Simulation summary

PBEsol on HSE06 geometries gives Sr on Hf's site next to a vacancy of O in HfO2 (Pca21) (charge +1, spin 1/2, on the O site with 3 Hf at a mean 2.10 Å, about C1 symmetry, nucleus: O with 3 Hf at 2.12 to 2.16 Å and 1 Sr at 2.72 Å, 2.66 Å from the atom with the most spin) (remark: this charge is never the stable one; the electron may be partly the host's own) a ¹⁷O isotropic hyperfine coupling constant of -5.42 MHz, an anisotropic ¹⁷O hyperfine coupling constant b (A∥ = a + 2b) of -5.20 MHz and a Voronoi atomic spin population ρ of 0.032 electrons.